Calculated properties

DFT-r2SCAN predicts that Sr2Pd4In3Sb (P-4m2) has a field gradient Vzz (Sr) of -0.85 ×10²¹ V/m², a field gradient's asymmetry (Sr) of 0.55, a quadrupole coupling size (Sr) of 6.30 MHz, a highest NQR line (Sr) of 1.02 MHz, a field gradient Vzz (Sb) of -13.4 ×10²¹ V/m² and a field gradient's asymmetry (Sb) of 0.00.
r2SCAN+rVV10 predicts that ClF2K3 (Immm, no. 71) has a field gradient Vzz (Cl) of 0.99 ×10²¹ V/m², a field gradient's asymmetry (Cl) of 0.02, a quadrupole coupling size (Cl) of 1.95 MHz, a highest NQR line (Cl) of 0.977 MHz, a field gradient Vzz (F) of 0.27 ×10²¹ V/m² and a field gradient's asymmetry (F) of 0.78.
DFT-r2SCAN predicts that germanium diphosphide (GeP2) (Pa-3, no. 205) has a field gradient Vzz (Ge) of -0.33 ×10²¹ V/m², a field gradient's asymmetry (Ge) of 0.00, a quadrupole coupling size (Ge) of 1.59 MHz, a highest NQR line (Ge) of 0.264 MHz, a field gradient Vzz (P) of 2.34 ×10²¹ V/m² and a field gradient's asymmetry (P) of 0.00.
DFT-r2SCAN predicts that Ag6ZnAl (P-6m2) has a field gradient Vzz (Zn) of -1.02 ×10²¹ V/m², a field gradient's asymmetry (Zn) of 0.00, a quadrupole coupling size (Zn) of 3.00 MHz, a highest NQR line (Zn) of 0.901 MHz, a field gradient Vzz (Al) of -0.10 ×10²¹ V/m² and a field gradient's asymmetry (Al) of 0.00.
r2SCAN+rVV10 predicts that CsTl2Br2Cl (I4/mmm) has a field gradient Vzz (Br) of -2.91 ×10²¹ V/m², a field gradient's asymmetry (Br) of 0.00, a quadrupole coupling size (Br) of 21.7 MHz, a highest NQR line (Br) of 10.9 MHz, a field gradient Vzz (Cl) of 3.14 ×10²¹ V/m² and a field gradient's asymmetry (Cl) of 0.00.
DFT-r2SCAN gives Sr3Pd2Cu2Ge4 (Immm) a field gradient Vzz (Pd) of 5.11 ×10²¹ V/m², a field gradient's asymmetry (Pd) of 0.01, a quadrupole coupling size (Pd) of 81.5 MHz, a highest NQR line (Pd) of 24.4 MHz, a field gradient Vzz (Cu) of 5.77 ×10²¹ V/m² and a field gradient's asymmetry (Cu) of 0.57.
DFT-r2SCAN gives FeSc2Zn3 (R-3m, no. 166) a field gradient Vzz (Sc) of 1.91 ×10²¹ V/m², a field gradient's asymmetry (Sc) of 0.00, a quadrupole coupling size (Sc) of 10.2 MHz, a highest NQR line (Sc) of 2.18 MHz, a field gradient Vzz (Fe) of -2.66 ×10²¹ V/m² and a field gradient's asymmetry (Fe) of 0.00.
DFT-r2SCAN gives GaHf4Zr (C2/m, no. 12) a field gradient Vzz (Zr) of 5.06 ×10²¹ V/m², a field gradient's asymmetry (Zr) of 0.31, a quadrupole coupling size (Zr) of 21.5 MHz, a highest NQR line (Zr) of 6.34 MHz, a field gradient Vzz (Ga) of -2.21 ×10²¹ V/m² and a field gradient's asymmetry (Ga) of 0.94.
DFT-r2SCAN gives Nb14RhZn (Cmmm, no. 65) a field gradient Vzz (Rh) of 3.51 ×10²¹ V/m², a field gradient's asymmetry (Rh) of 0.93, a field gradient Vzz (Zn) of 4.37 ×10²¹ V/m², a field gradient's asymmetry (Zn) of 0.37, a quadrupole coupling size (Zn) of 12.9 MHz and a highest NQR line (Zn) of 3.77 MHz.
DFT-r2SCAN predicts that CaIn (Cmmm, no. 65) has a field gradient Vzz (Ca) of 0.28 ×10²¹ V/m², a field gradient's asymmetry (Ca) of 0.15, a quadrupole coupling size (Ca) of 0.276 MHz, a highest NQR line (Ca) of 0.059 MHz, a field gradient Vzz (In) of 4.58 ×10²¹ V/m² and a field gradient's asymmetry (In) of 0.47.
r2SCAN+rVV10 predicts that BrGeI2Rb (Cm, no. 8) has a field gradient Vzz (Br) of 32.0 ×10²¹ V/m², a field gradient's asymmetry (Br) of 0.00, a quadrupole coupling size (Br) of 239 MHz and a highest NQR line (Br) of 119 MHz.
r2SCAN+U predicts that MgPuO4 (P21/c) has a field gradient Vzz (Mg) of -2.87 ×10²¹ V/m², a field gradient's asymmetry (Mg) of 0.12, a quadrupole coupling size (Mg) of 13.8 MHz and a highest NQR line (Mg) of 4.13 MHz.
r2SCAN+rVV10 predicts that Cs2InMgSb2 (Ibam, no. 72) has a field gradient Vzz (Cs) of 0.55 ×10²¹ V/m², a field gradient's asymmetry (Cs) of 0.13, a quadrupole coupling size (Cs) of 0.046 MHz, a highest NQR line (Cs) of 0.010 MHz, a field gradient Vzz (Mg) of -0.21 ×10²¹ V/m² and a field gradient's asymmetry (Mg) of 0.04.
DFT-r2SCAN predicts that Ga6Mg2Y (P6/mmm, no. 191) has a field gradient Vzz (Ga) of -6.08 ×10²¹ V/m², a field gradient's asymmetry (Ga) of 0.98, a quadrupole coupling size (Ga) of 25.1 MHz and a highest NQR line (Ga) of 14.4 MHz.
DFT-r2SCAN predicts that VFe2Ni6 (C2/m) has a field gradient Vzz (V) of -0.65 ×10²¹ V/m², a field gradient's asymmetry (V) of 0.86, a quadrupole coupling size (V) of 0.820 MHz, a highest NQR line (V) of 0.162 MHz, a field gradient Vzz (Fe) of 0.24 ×10²¹ V/m² and a field gradient's asymmetry (Fe) of 0.34.
DFT-r2SCAN gives ScSe5Y4 (I4/mmm, no. 139) a field gradient Vzz (Sc) of -1.36 ×10²¹ V/m², a field gradient's asymmetry (Sc) of 0.00, a quadrupole coupling size (Sc) of 7.23 MHz and a highest NQR line (Sc) of 1.55 MHz.